Simulation summary

AgInSe$_2$(010) slab (space group #33), 12.8 Å film
functional: DFT-HSE06
ionization energy: 6.13 eV

WMoS3Se, sheet
functional: DFT-r2SCAN
remark: doubtful
ionization energy: 5.65 eV

Mg$_2$Pb$_3$S$_3$Se$_2$(11-20) slab (space group #160), 4.0 Å film
functional: DFT-HSE06
ionization energy: 5.76 eV

CaLaAgSe3 (space group P21/m), (010) surface, 8.3 Å film
functional: DFT-HSE06
ionization energy: 6.35 eV

GeOSe$_2$Sr(100) slab (space group #19), 4.6 Å film
functional: HISS
ionization energy: 6.50 eV

Sb$_5$ScSe$_3$Te$_6$ (space group #8), sheet, 1 layer
functional: MS1
remark: doubtful
ionization energy: 5.12 eV

BiCuF$_2$S(100) slab (space group #63), 7.7 Å film
functional: HSEsol
ionization energy: 6.54 eV

Cs2LiCrBr6 (space group P-3m1), (10-10) surface, 6.4 Å film
functional: DFT-PBEsol
ionization energy: 5.10 eV

HgRbSbSe$_3$(001) slab (space group #14), 4.2 Å film
functional: DFT-HSE06
ionization energy: 5.13 eV

Br$_3$Y (space group #148), sheet, 1 layer
functional: HSE06+D3(BJ)
ionization energy: 8.38 eV

pyrite-type N$_2$Si(110) slab, 6.3 Å film
functional: DFT (LDA)
ionization energy: 5.89 eV

Mg2NF (space group I41/amd), (110) surface, 4.4 Å film
functional: DFT-HSE06
ionization energy: 4.82 eV

Br$_2$SeSr$_2$, S at the Br position in a sheet, 1 in 14
functional: HSE03
remark: doubtful
ionization energy: 7.15 eV

FLa$_2$NSe(110) slab (space group #12), 11.4 Å film
functional: DFT-HSE06
ionization energy: 5.09 eV

Ba$_2$CaO$_6$Se(110) slab (space group #225), 8.7 Å film
functional: DFT-HSE06
ionization energy: 5.96 eV

wurtzite CdTe(10-10) slab, 15.8 Å film
functional: r²SCAN+rVV10
ionization energy: 5.55 eV
experiment: CdTe (phase not stated): ionisation energy = 5.78 eV (p-type, quoted as hole affinity)

Lu$_2$Te$_3$(001) slab (space group #70), 18.9 Å film
functional: r²SCAN+rVV10
ionization energy: 5.09 eV

PdNiF6 (space group R-3), (11-20) surface, 4.9 Å film
functional: DFT-PBEsol
ionization energy: 8.44 eV

SSe$_3$Zr$_2$ (space group #31), sheet, 1 layer
functional: HSEsol
ionization energy: 6.29 eV

ZnTiO3 (space group P-1), (001) surface, 10.0 Å film
functional: DFT-r2SCAN
ionization energy: 7.63 eV

PtS$_6$SnTi (space group #8), sheet, 1 layer
functional: optB86b-vdW
ionization energy: 6.26 eV

H$_2$Ra$_2$Te, (101) film, about 8 Å thick (on the ordered crystal's own axes), with I for the outermost H
functional: DFT-HSE06
ionization energy: 4.56 eV

rock-salt SnTe(11-20) slab (space group #225), 13.3 Å film
functional: vdW-DF2
ionization energy: 4.75 eV

AuO$_2$Rh(10-10) slab (space group #194), 10.6 Å film
functional: HISS+SOC
ionization energy: 5.34 eV

AgBr$_4$H$_2$Rb(010) slab (space group #23), 4.0 Å film
functional: HISS
ionization energy: 7.33 eV

CaTaNO2 (space group I4/mcm, tetragonal), (100) face, d_slab = 8.1 Å
functional: r²SCAN+D3(BJ)
ionization energy: 5.22 eV

AlHfNbO$_6$(100) slab (space group #102), 9.3 Å film
functional: DFT-HSE06
ionization energy: 8.75 eV

MgPb2SSe2 (space group Imm2), (010) surface, 11.8 Å film
functional: TASK
ionization energy: 4.25 eV

CrI$_6$TlV(11-20) slab (space group #149), 3.5 Å film
functional: DFT-HSE06
remark: doubtful: a label or description may not fit the structure that was computed
ionization energy: 6.47 eV

Hg$_4$PbSe$_5$(100) slab (space group #44), 8.8 Å film
functional: DFT-r2SCAN
ionization energy: 5.42 eV

NaAlP2Se6, neutral Al-on-Na antisite in a sheet, 40-atom cell
functional: DFT-r2SCAN
ionization energy: 4.26 eV

O$_4$SbSc(001) slab (space group #14), 13.2 Å film
functional: HISS
ionization energy: 8.62 eV